First-principles data

[HISS] TaSe2 (P-6m2), Sb substituting for Se (site 3 of 4), 1 in 24: DOS within ~0.4 eV of E_F = 0.534 states/eV per atom